Calculated properties

When AgIn5Se8(001) covered by Mg3NF3(100) is calculated with r²SCAN+rVV10, the work of separation per unit area is 0.498 J/m^2, the minimum distance across the interface d_min is 2.25 angstrom and the interfacial dipole is -0.421 eV.
When In(101) on Si-ended La2SiO5(010) (X1 oxyorthosilicate structure) is calculated with r²SCAN+rVV10 (remark: this method failed a lab check: a work of adhesion's change between two substrates), the interface separation energy is 0.500 J/m^2, the effective work of adhesion min(W_sep, 2γ_metal) is 0.504 J/m^2 and the contact angle is 91.4 degrees.
We ran r²SCAN+rVV10 on NiSi(001) covered by Sr2Nb5O9(001), fit 2 and found that its work of separation per unit area is 1.36 J/m^2, its minimum distance across the interface d_min is 1.73 angstrom and its CPD is -3.03 eV.
When AlInP2(001) [zincblende (100)] covered by HoAs(100) is calculated with r²SCAN+rVV10 (remark: this method failed a lab check: work of separation), the work of separation per unit area is 1.29 J/m^2.
When CuBS2(101) covered by LiCl(100) is calculated with r²SCAN+rVV10, the work of separation per unit area is 0.355 J/m^2, the minimum distance across the interface d_min is 2.37 angstrom and the interfacial dipole is -1.43 eV.
We ran r²SCAN+rVV10 on MgIn2S4(100) covered by KLaO2(10-14) and found that its work of separation per unit area is 0.606 J/m^2, its minimum distance across the interface d_min is 2.00 angstrom and its interfacial dipole is -1.54 eV.
We ran r²SCAN+rVV10 on Cu(100) covered by MoSi2(001), fit 4 and found that its work of separation per unit area is 3.28 J/m^2, its minimum distance across the interface d_min is 2.23 angstrom and its CPD is 0.0258 eV.
When InP(110) covered by YCuS2(100) is calculated with r²SCAN+rVV10, the work of separation per unit area is 0.478 J/m^2, the minimum distance across the interface d_min is 2.17 angstrom and the interfacial dipole is -0.211 eV.
We ran r²SCAN+rVV10 on P-3m1 TiSe2(0001) on Fm-3m Cs2TeCl6(111) (remark: this method failed a lab check: work of separation) and found that its work of separation per unit area is 0.222 J/m^2.
We ran r²SCAN+rVV10 on Pbcn FeAl3Si2(100) on P4/mbm Nb3Si2(111) and found that its work of separation per unit area is 3.43 J/m^2, its minimum distance across the interface d_min is 2.39 angstrom and its CPD is 0.578 eV.
We ran r²SCAN+rVV10 on cubic CdSe(110) covered by SrH2(011) and found that its work of separation per unit area is 1.15 J/m^2, its minimum distance across the interface d_min is 1.89 angstrom and its interfacial dipole is -1.56 eV.
We ran r²SCAN+rVV10 on PdSe(001) covered by ScGe(010) (remark: this method failed a lab check: work of separation) and found that its work of separation per unit area is 2.20 J/m^2.
When Pm-3n Nb3Pt(100) on P41212 TeO2(100) is calculated with r²SCAN+rVV10 (remark: this method failed a lab check: work of separation), the work of separation per unit area is 4.80 J/m^2.
When Ta2GaC(0001) covered by ScPd3(111) is calculated with r²SCAN+rVV10, the work of separation per unit area is 4.62 J/m^2, the minimum distance across the interface d_min is 2.58 angstrom and the CPD is -0.464 eV.
We ran r²SCAN+rVV10 on t-HfO2(100) covered by MgF2(100), fit 2 and found that its work of separation per unit area is 1.01 J/m^2, its minimum distance across the interface d_min is 1.92 angstrom and its interfacial dipole is 0.983 eV.
We ran r²SCAN+rVV10 on Mg2Sn(111) covered by trigonal GeO2(10-10) and found that its work of separation per unit area is 2.72 J/m^2, its minimum distance across the interface d_min is 1.85 angstrom and its interfacial dipole is 3.74 eV.